DFT results

crystal, symmetry, case, theory, density of states within about 0.2 eV of the Fermi level [states/eV per atom]
Pb2Si3C3Sn2, R3m, same cell size and shape as Ge2Si3C3Sn2, GGA-PBE, 0.225